First-principles data

Crystal	System	Method	Remark	Result
Si(100)-2×1 with both atoms of every dimer capped by a single H	reaction Si-H* + Ir(acac)3 → Si-Ir(acac)2* + Hacac (ligand exchange on a hydrogen-ended surface), cell cross-section 1.18 nm² parallel to the surface	HSE06-D3(BJ)//r2SCAN+rVV10	not checked against measurements; a structure isn't fully relaxed	energy of adsorption before reaction, with negative values for bound states -0.85 eV; reaction energy with both reactants and products at infinite separation 0.40 eV; reaction energy at the most stable site found, from separated reactants to separated products -0.57 eV; reaction energy ΔE, separated reactants → adsorbed products (before desorption) -0.45 eV
amorphous SiO₂ slab with an areal density of 4.1 OH per nm²	etch step (*O)SiF3 + HF(g) → *OH + SiF4(g) (HF breaking the last Si-O back bond, with a neighbouring group of the surface as the proton's relay; once the site has reacted with 1 HF), Si site, starting bonds (Å): F 1.56, F 1.57, F 1.57, O 1.59, cell 1.45 nm²	ωB97M-V//r2SCAN+rVV10	not checked against measurements; one patch of a glass that a learned potential made; one site of one small amorphous model; the surface is metastable, as it has a lower form	energy of adsorption before the reaction step (negative if bound) -0.68 eV; energy of the separated products relative to the separated reactants 0.03 eV; reaction energy from the separated reactants to the separated products, at the best site found -0.12 eV; reaction energy before product desorption, relative to the separated reactants -0.30 eV